{"formula": "NpPd2Ge2", "sg": "No. 11", "xc": "r2SCAN", "mean atomic volume [Å³ per atom]": 19}
{"formula": "CuNi(OH)6", "sg": "No. 1", "xc": "r2SCAN+U+rVV10", "crystal density [g/cm3]": 3.95, "energy relative to competing phases [meV per atom]": 46}
{"formula": "Mn2RhPt", "sg": "No. 225", "case": "transition: Curie", "xc": "PBE force theorem, Monte Carlo", "Curie temperature TC from force-theorem exchange parameters [K]": 243}
{"formula": "TaW5B2H", "sg": "No. 38", "xc": "r2SCAN", "ΔEf [eV per atom]": -0.2}
{"formula": "RbCd4S4Br", "sg": "No. 156", "xc": "r2SCAN", "net magnetization [μB per atom]": 0.0}
{"formula": "LiCoNiSn", "sg": "No. 216", "xc": "r2SCAN", "mean atomic volume [Å³ per atom]": 13}
{"formula": "V2MoTc2Cl15", "sg": "No. 5", "xc": "r2SCAN+rVV10", "net magnetization [μB per atom]": 0.0}
{"formula": "Ni2Mn3V3O12", "sg": "No. 1", "xc": "r2SCAN+rVV10", "mean atomic volume [Å³ per atom]": 10}
{"formula": "Th2N2Se", "sg": "No. 164", "xc": "PBE", "net magnetization [μB per atom]": 0.0}
{"formula": "KMgAlF6", "sg": "No. 99", "xc": "HSE06", "computed Eg [eV]": 8.3}
{"formula": "LuRhAl", "sg": "No. 62", "xc": "r2SCAN", "ΔEf [eV per atom]": -1.0}
{"formula": "HfSe2S", "sg": "No. 11", "xc": "HSE06", "computed minimum vertical gap between the valence and conduction bands [eV]": 1.38, "computed Eg^SOC [eV]": 1.10}
{"formula": "AcB2Cl", "sg": "No. 71", "xc": "r2SCAN+rVV10", "mean atomic volume [Å³ per atom]": 18}
{"formula": "MgFe2SiN4", "sg": "No. 31", "xc": "r2SCAN", "stabilization energy of the best altermagnetic state over the best non-altermagnetic state [meV per magnetic atom]": 11.9, "mean altermagnetic spin-splitting energy ⟨ΔE⟩ [eV]": 0.024, "maximum altermagnetic spin splitting [eV]": 0.13}
{"formula": "V3NiH8", "sg": "No. 221", "xc": "r2SCAN", "mean atomic volume [Å³ per atom]": 6}
{"formula": "LaCu2Ga2", "sg": "No. 139", "xc": "the RPA on formation and cohesion (on PBEsol's orbitals)", "RPA-calculated E_form [eV per atom]": -0.47}